Si₃N₄, Si primary knock-on atom (PKA), β-Si₃N₄ structure, PKA coordinated by 4 N, 182-atom supercell, 0 K, recoil away from a bonded neighbor ~3° off that bond axis, 68° from the direction to a bonded atom, 87° from the c axis, impact parameter 1.4 Å with the N atom 4.8 Å ahead / r2SCAN molecular dynamics (remark: not checked against measurements; from the kinematics of one head-on collision with a free atom) / threshold H ion energy for any lasting displacement damage 280 eV / threshold He ion energy for any lasting displacement damage 85.6 eV / threshold B ion energy for any lasting displacement damage 46.6 eV / threshold F ion energy for any lasting displacement damage 38.8 eV / threshold Ar ion energy for any lasting displacement damage 38.6 eV / threshold As ion energy for any lasting displacement damage 47.1 eV
AlN in P6₃mc, Al primary knock-on atom (PKA), wurtzite lattice, 4 N nearest neighbours, simulation cell of 192 atoms at 0 K, initial velocity roughly 3° from directly away from one bonded neighbour, 67° from directly towards a bonded neighbour and at 72° to c, along a line passing 1.3 Å from the Al atom 4.2 Å in front / r2SCAN molecular dynamics (remark: not checked against measurements; from the kinematics of one head-on collision with a free atom) / threshold H ion energy for any lasting displacement damage 205 eV / threshold He ion energy for any lasting displacement damage 63.1 eV / threshold B ion energy for any lasting displacement damage 34.8 eV / threshold F ion energy for any lasting displacement damage 29.3 eV / threshold Ar ion energy for any lasting displacement damage 29.5 eV / threshold As ion energy for any lasting displacement damage 36.5 eV
Si in Fd3̄m, Si primary knock-on atom (PKA), PKA bonded to 4 Si, 144-atom supercell, T = 0 K, recoil about 3° off [100] and 52° from the direction to a bonded neighbor, impact parameter 1.9 Å with the Si atom 1.4 Å ahead / r2SCAN molecular dynamics (remark: not checked against measurements; may be too low, as the damage wasn't relaxed; from the kinematics of one head-on collision with a free atom) / threshold H ion energy for any lasting displacement damage 112 eV / threshold He ion energy for any lasting displacement damage 34.3 eV / threshold B ion energy for any lasting displacement damage 18.7 eV / threshold F ion energy for any lasting displacement damage 15.6 eV / threshold Ar ion energy for any lasting displacement damage 15.5 eV / threshold As ion energy for any lasting displacement damage 18.9 eV
MgO in Fm3̄m, O primary knock-on atom (PKA), primary knock-on atom with 6 bonds to Mg, initial velocity along [-0.73 -0.14 -1], 37° from head-on with a bonded neighbor, aimed 0.6 Å wide of the O atom 2.9 Å ahead, 184-atom system at 0 K / r2SCAN molecular dynamics (remark: this method missed its lab check in oxides; from the kinematics of one head-on collision with a free atom) / threshold H ion energy for any lasting displacement damage 117 eV / threshold He ion energy for any lasting displacement damage 40.6 eV / threshold B ion energy for any lasting displacement damage 27.0 eV / threshold F ion energy for any lasting displacement damage 26.2 eV / threshold Ar ion energy for any lasting displacement damage 31.8 eV / threshold As ion energy for any lasting displacement damage 44.8 eV
C in Fd-3m, recoiling C atom, bonded to 4 C, 184-atom cell at 0 K, kicked along [0.69 1 -0.38], 54° from pointing at a bonded neighbour, on a line that passes 0.8 Å from the C atom 4.3 Å ahead / r2SCAN molecular dynamics (remark: not checked against measurements; from the kinematics of one head-on collision with a free atom) / threshold H ion energy for any lasting displacement damage 157 eV / threshold He ion energy for any lasting displacement damage 59.7 eV / threshold B ion energy for any lasting displacement damage 44.9 eV / threshold F ion energy for any lasting displacement damage 47.2 eV / threshold Ar ion energy for any lasting displacement damage 63.0 eV / threshold As ion energy for any lasting displacement damage 94.1 eV
Si₂N₂O, O primary knock-on atom (PKA), sinoite lattice with c < b < a, 2-fold Si-coordinated site, cell size 200 atoms, temperature 0 K, [0.31 -1 -0.4] knock-on, 80° off the vector to a bonded neighbour, N atom 4.1 Å ahead with a lateral offset of 0.8 Å / r2SCAN molecular dynamics (remark: this method missed its lab check in oxides; from the kinematics of one head-on collision with a free atom) / threshold H ion energy for any lasting displacement damage 56.0 eV / threshold He ion energy for any lasting displacement damage 19.5 eV / threshold B ion energy for any lasting displacement damage 13.0 eV / threshold F ion energy for any lasting displacement damage 12.6 eV / threshold Ar ion energy for any lasting displacement damage 15.3 eV / threshold As ion energy for any lasting displacement damage 21.6 eV
HfO₂, Hf primary knock-on atom (PKA), monoclinic baddeleyite structure, axes a < b < c, β = 99°, bonded to 7 O, 192-atom cell at 0 K, kicked along [1 0.27 -0.19], 39° from pointing at a bonded neighbour, on a line that passes 0.9 Å from the O atom 4.3 Å ahead / r2SCAN molecular dynamics (remark: this method missed its lab check in oxides; may be off, as a trajectory didn't conserve energy well; the damage lies in a narrow window, as a stronger kick left none; from the kinematics of one head-on collision with a free atom) / threshold H ion energy for any lasting displacement damage 510 eV / threshold He ion energy for any lasting displacement damage 133 eV / threshold B ion energy for any lasting displacement damage 52.9 eV / threshold F ion energy for any lasting displacement damage 32.8 eV / threshold Ar ion energy for any lasting displacement damage 19.1 eV / threshold As ion energy for any lasting displacement damage 13.7 eV
Al₂O₃, O primary knock-on atom (PKA), corundum structure, PKA coordinated by 4 Al, 190-atom supercell at 0 K, recoil direction [-0.2 -0.8 1 -0.17], 61° from the direction to a bonded neighbor, impact parameter 0.9 Å with the Al atom 3.1 Å ahead / r2SCAN molecular dynamics (remark: this method missed its lab check in oxides; from the kinematics of one head-on collision with a free atom) / threshold H ion energy for any lasting displacement damage 106 eV / threshold He ion energy for any lasting displacement damage 37.0 eV / threshold B ion energy for any lasting displacement damage 24.6 eV / threshold F ion energy for any lasting displacement damage 23.9 eV / threshold Ar ion energy for any lasting displacement damage 29.0 eV / threshold As ion energy for any lasting displacement damage 40.9 eV